Simulation summary

crystal, system, functional, remark, result
bare TiN(100), "reaction Ru(EtCp)2 → C14H17Ru* + H* (by C-H scission, on the surface's metal atoms; Ru(EtCp)2 = bis(ethylcyclopentadienyl)ruthenium) at a full inhibitor layer of 1-octanethiol (bound by OctSH → C8H17S* + ½ H2; 5.6 per nm²), 1.78 nm² cell, gas at 10 Pa", transition-state theory on rev-vdW-DF2//r2SCAN+rVV10, "not checked against measurements; from a constrained structure, not a true saddle; its electronic state is in doubt; the final products' energy is unknown; with estimated vibrations", "log10 of the site-normalised net rate (s⁻¹) at 150 °C, parallel reactions not considered -81.5; log10 of the site-normalised net rate (s⁻¹) at 250 °C, parallel reactions not considered -66.1; log10 of the site-normalised net rate (s⁻¹) at 350 °C, parallel reactions not considered -55.6"
"monoclinic HfO2(001) (aminated, bridging NH2: 3.8 nm⁻², bridging OH: 3.8 nm⁻²)", "reaction [C4H9S]* + HfCl4 → Cl* + [C4H9S]HfCl3 at a full inhibitor layer of butanethiol (bound by BuSH + NH2* → C4H9S* + NH3; 3.8 per nm²), 1.06 nm² cell, gas at 10 Pa", transition-state theory on rev-vdW-DF2//r2SCAN+rVV10, "not checked against measurements; from a constrained structure, not a true saddle; in the adsorbed product the ligand only bridges to the surface; the constraint may raise the top; the slab has a lower form; with estimated vibrations", "log10 of the site-normalised net rate (s⁻¹) at 150 °C, parallel reactions not considered -11.9; log10 of the site-normalised net rate (s⁻¹) at 250 °C, parallel reactions not considered -9.8; log10 of the site-normalised net rate (s⁻¹) at 350 °C, parallel reactions not considered -8.3"
"Cu (111), bare", "reaction AlEt3 → C6H14Al* + H* (by C-H scission; AlEt3 = triethylaluminium) at a full inhibitor layer of butanethiol (bound by BuSH → C4H9S* + ½ H2; 6.1 per nm²), 1.48 nm² cell, gas at 10 Pa", transition-state theory on optB88-vdW//r2SCAN+rVV10, "not checked against measurements; a surface atom is drawn up, over an unknown barrier; from a constrained structure, not a true saddle; the final products' energy is unknown; with estimated vibrations", "log10 of the site-normalised net rate (s⁻¹) at 150 °C, parallel reactions not considered -26.7; log10 of the site-normalised net rate (s⁻¹) at 250 °C, parallel reactions not considered -21.8; log10 of the site-normalised net rate (s⁻¹) at 350 °C, parallel reactions not considered -18.4"
amorphous SiO2 with 4.1×10¹⁴ OH/cm², "reaction O-H* + CCTBA → O-Co2(CO)6(C6H10·H)* (CCTBA = dicobalt hexacarbonyl tert-butylacetylene) at a full inhibitor layer of (dimethylamino)trimethylsilane (bound by SiMe3(NMe2) + H* → SiC3H9* + C2H7N; 2.8 per nm²), less one molecule per cell,, 1.45 nm² cell, gas at 10 Pa", transition-state theory on optB88-vdW//r2SCAN+rVV10, "not checked against measurements; no saddle was found; one patch of a glass that a learned potential made; the product can fall back, so it assumes a further step that takes 1 s; the products lie above the transition state; the slab has a lower form; with estimated vibrations", "log10 of the site-normalised net rate (s⁻¹) at 150 °C, parallel reactions not considered -25.3; log10 of the site-normalised net rate (s⁻¹) at 250 °C, parallel reactions not considered -23.6; log10 of the site-normalised net rate (s⁻¹) at 350 °C, parallel reactions not considered -22.4"
"amorphous Si3N4 with 4.3 NH2 and 4.3 NH per nm², carrying the product of N-H* + Ru(EtCp)(NC4H4) → N-Ru(EtCp)* + pyrrole", "reaction Ru(EtCp)* + H2 → RuH(EtCp)* + H* (with that H on an atom that held the fragment), 1.16 nm² cell, gas at 10 Pa", transition-state theory on rev-vdW-DF2//r2SCAN+rVV10, "not checked against measurements; a higher saddle may lie on the way; a lower path may exist; its edge-sharing tetrahedra may be unusually reactive; one patch of a glass that a learned potential made; the precursor's own reaction is doubtful; the product can fall back, so it assumes a further step that takes 1 s; the slab has a lower form", "log10 of the site-normalised net rate (s⁻¹) at 150 °C, parallel reactions not considered -11.0; log10 of the site-normalised net rate (s⁻¹) at 250 °C, parallel reactions not considered -11.0; log10 of the site-normalised net rate (s⁻¹) at 350 °C, parallel reactions not considered -11.0; log10 of the site-normalised net rate (s⁻¹) at 450 °C, parallel reactions not considered -11.0"
"W (110), bare", "reaction SiH3(NiPr2) → SiH2(NiPr2)* + H* (SiH3(NiPr2) = (diisopropylamino)silane) at a full inhibitor layer of butanethiol (bound by BuSH → C4H9S* + ½ H2; 6.1 per nm²), less one molecule per cell,, 1.48 nm² cell, gas at 10 Pa", transition-state theory on rev-vdW-DF2//r2SCAN+rVV10, "not checked against measurements; assumes that the H is carried off; from a constrained structure, not a true saddle; the reference layer relaxed to a lower form; the top may be a constrained point on the way into the layer; with estimated vibrations", "log10 of the site-normalised net rate (s⁻¹) at 150 °C, parallel reactions not considered -12.7; log10 of the site-normalised net rate (s⁻¹) at 250 °C, parallel reactions not considered -10.6; log10 of the site-normalised net rate (s⁻¹) at 350 °C, parallel reactions not considered -9.1"
"Ru (0001), bare", "reaction HfCl4 → HfCl3* + Cl* at a full inhibitor layer of (dimethylamino)dimethyl(3,3,3-trifluoropropyl)silane (bound by SiMe2(C2H4CF3)(NMe2) → SiC7H15NF3* + ½ H2; 1.9 per nm²), less one molecule per cell,, 1.57 nm² cell, gas at 10 Pa", transition-state theory on rev-vdW-DF2//r2SCAN+rVV10, "not checked against measurements; an unconfirmed saddle; the inhibitors move aside, over an unknown barrier; the product can fall back, so it assumes a further step that takes 1 s; with estimated vibrations", "log10 of the site-normalised net rate (s⁻¹) at 150 °C, parallel reactions not considered -0.4; log10 of the site-normalised net rate (s⁻¹) at 250 °C, parallel reactions not considered -0.2; log10 of the site-normalised net rate (s⁻¹) at 350 °C, parallel reactions not considered -0.1"